Task: estimate the r²SCAN result for Ta-substituted SnO₂ (P42/mnm, 2.08% of the Sn sublattice, dopant concentration 5.7×10²⁰ cm⁻³) (periodic array of neutral dopants, at the undoped r2SCAN lattice, no spin-orbit coupling) (remark: the same calculation in HSE06 missed its lab check).
Answer: calculated ΔEg (undoped host, same electron density, jellium background) -0.003 eV, absorption-edge blueshift for the pristine host with as many added electrons and a uniform compensating background 1.026 eV, optical effective mass of the undoped host with the same number of electrons added in a jellium background 0.344 m0 and Drude plasma frequency of the pristine host with the same electron concentration and a uniform compensating background 1.52 eV

Task: estimate the scalar-relativistic r²SCAN result for the Mg + W system (two neutral atoms in free space) (lowest electronic state found, positive if the W end is positive).
Answer: μ(R = 2 Å) 0.33 D, μ(R = 2.2 Å) 0.29 D, μ(R = 2.4 Å) 0.17 D and μ(R = 2.6 Å) 0.02 D

Q: What does r²SCAN give for a non-defective Si–O linkage near the a-SiO₂/a-InGaZnO₄ heterointerface (model 2) (2.1 Å into the amorphous SiO2 from interface 1, total charge 0, reaction: Si-O + a free H atom → Si• + H-O) (remark: one path at one site in one model; an end point may not be fully relaxed; not checked against measurements)?
A: The energy of the initial state relative to the neutral site alone and a free H atom is -0.03 eV.

Q: What does optB88-vdW//rev-vdW-DF2 give for Al(C₂H₅)₃ adsorbed on Al-terminated γ-TiAl(110) (remark: the same calculation in rev-vdW-DF2 missed its lab check on binding energies; some starts fell apart, so it may be short-lived)?
A: The ΔG of adsorption at 200 °C and a pressure of 10 Pa, harmonic adsorbate model is 0.33 eV, the ΔG of adsorption at 300 °C and a pressure of 10 Pa, harmonic adsorbate model is 0.63 eV and the ΔG of adsorption at 400 °C and a pressure of 10 Pa, harmonic adsorbate model is 0.93 eV.

Q: What does r²SCAN give for Ti segregant at the O-terminated Cu(111)/SiO₂(0001) coincidence interface (SiO₂ as α-quartz) (one solute atom per 0.66 nm², matched at 4:1 surface cells, rotated by 0°, SiO2 strained by 2.8% and 2.8%) (remark: this method missed its lab check; an idealized interface, with no sites tried inside the SiO2; the conductor would break within itself first; the bare oxygen-rich face may have a lower form)?
A: The change in Griffith work of interfacial separation per solute atom (Rice-Wang, negative if embrittling), solute on the copper fracture surface is 2.78 eV and the W_sep(segregated) − W_sep(clean), solute on the Cu free surface is 0.67 J m-2.

Task: estimate the PBE0-D3(BJ)//ωB97X-D3(BJ) result for the gas-phase dissociative ionization e⁻ + HfCl3(OtBu) → HfCl2(OtBu)⁺ + Cl + 2 e⁻ (remark: not checked against measurements).
Answer: thermodynamic energy threshold E_thr at 0 K 12.16 eV

Q: What does r²SCAN on rescaled PBEsol geometries give for a freestanding (110) thin film (t = 0.8 nm) of Co-Al compound CoAl in Pm3̄m (4 atomic layers, with 8.9 O atoms/nm² adsorbed in an ordered layer on the top face) (remark: this method missed its lab check on elements' work functions)?
A: The work function Φ averaged over both faces is 5.39 eV.

Task: estimate the r²SCAN+rVV10 result for the etch step (*Si)3Si• + Br2(g) → (*Si)3SiBr + Br(g) (the dangling bond taking Br from Br2) on Si(111) whose top-layer Si atoms each carry one F (1.15 nm² cell) (remark: without the halogen atom's spin-orbit coupling).
Answer: change in zero-point energy on adsorption, before reaction 0.01 eV and zero-point energy correction to the reaction energy, from separated reactants to separated products 0.01 eV

Q: What does ωB97M-V/C-PCM//B3LYP-D4 with no outer waters and a literature proton hydration energy give for the aqueous equilibrium [YF2(H2O)6]⁺ ⇌ [YF2(OH)(H2O)4] + H2O + H⁺ (remark: the same calculation in ωB97M-V/SMD missed its lab check)?
A: The −log₁₀ Ka (T = 25 °C) is 9.0.

Q: What does optB88-vdW//rev-vdW-DF2 give for the (103) face of Al-Ta compound Al₃Ta in I4/mmm (outer planes as cut: Al/Al/Ta/Al at depths of 0.0/0.6/1.1/1.7 Å, axes: 3.8 × 3.8 × 8.6 Å) (remark: not checked against measurements)?
A: The surface energy per unit area (at mid-range chemical potentials) is 1.95 J m-2.

Task: estimate the r²SCAN result for the Σ67 (337)[1-10] symmetric tilt grain boundary in fluorite CoSi2 (remark: may include another fault beside the boundary; a lower structure may exist; may depend on the cell's size).
Answer: maximum interstitial hole radius (hole center to nearest nucleus) 2.34 Å

Task: estimate the HSE result for a Si dangling bond (backed by two O and one Si) near the interface of SiO2 on Si0.75Ge0.25(110) strained to Si (1.4 Å into the amorphous SiO2 from interface 1) (remark: one site in one model; this method missed its lab check).
Answer: +1/0 CTL relative to the Si₀.₇₅Ge₀.₂₅ VBM 0.35 eV, CTL (+1/0) depth below the Si₀.₇₅Ge₀.₂₅ CBM 0.55 eV, +1/0 trap level above the valence band edge of amorphous SiO₂ 4.16 eV and Ec − E(+1/0), amorphous SiO₂ 3.31 eV

Task: estimate the HSE06-D3(BJ)//r²SCAN+rVV10 result for the reaction O-H* + InCp → O-In* + CpH (InCp = (cyclopentadienyl)indium) on amorphous SiO₂ surface with an OH density of 4.1 nm⁻² (1.45 nm² cell) (remark: r2SCAN+rVV10 missed its lab check on barriers; one patch of a glass that a learned potential made; the slab has a lower form).
Answer: apparent activation energy relative to the separated reactants -0.05 eV

Task: estimate the transition-state theory on r²SCAN+rVV10 result for the reaction O-H* + Ru(EtCp)(NC4H4) → O-Ru(EtCp)* + pyrrole (Ru(EtCp)(NC4H4) = (ethylcyclopentadienyl)(pyrrolyl)ruthenium) on model native oxide of W: a-WO₃, 4.1 OH nm⁻² (1.46 nm² cell, gas at 10 Pa) (remark: not checked against measurements; one patch of a glass that a learned potential made).
Answer: Arrhenius activation energy for desorption of the gaseous product at 250 °C 0.78 eV, lg(A/s⁻¹), desorption of the gaseous product, T = 250 °C 17.7 and log10(k_des/s⁻¹) of the gaseous product at 250 °C 10.1

Q: What does HSE give for Au adatom on freestanding monolayer 1T-SnS₂ (remark: such values missed their lab check)?
A: The (0/+) level relative to the valence band maximum is 1.83 eV, the (0/+) level's depth below the conduction band minimum is 0.69 eV and the ε(+1/0) vs. vacuum is -5.61 eV.

Q: What does r²SCAN ΔSCF on r²SCAN+rVV10 geometries give for a surface In atom (bonded to 4 O, and to 2 F of the adsorbate; 1.2 Å below the adsorbate-free surface's top heavy atom) beside reacted ClF3 (split into ClF2O (with O from the slab, on In) and F (on In)) on amorphous InGaZnO4 with 6.9 OH per nm² (coverage 0.86 per nm²) (remark: its lab check passed, but had no case like this; one small patch, and a learned potential made the glass; the surface is metastable, as it has a lower form; its calibration, in a metal, may not carry over; other products may be lower)?
A: The EB(In 3d5/2) (adsorbate-free surface E_vac = 0, calibrated to one experimental line) is 449.30 eV.